Computed values

## (101)-oriented α-cristobalite SiO₂ with a single-silanol surface concentration of 4.9 × 10¹⁴ cm⁻², F atom (in HF, which has no bond to the surface; bonded to H; accepting 2 H bonds from O, donating an H bond to O) of reacted atomic F (turned into HF (with H from the slab, with no bond to the surface)), at a coverage of 0.61/nm²
r2SCAN ΔSCF on r2SCAN+rVV10 geometries results
remark: not checked against measurements; other products may be lower; less sure, as electrons probably drifted into a level that the hole pulls down
F 1s XPS chemical shift referenced to the F atom bonded to H in the free HF molecule: -1.96 eV
screening contribution to the F 1s binding energy shift with respect to F bound to H in gaseous HF: -2.28 eV